Ta₂Ca₂O₇(010) surface (Cmc2₁), terminated by CaO over O, from the bulk band edges / hybrid DFT (HSE06) / electron affinity (EA) 3.01 eV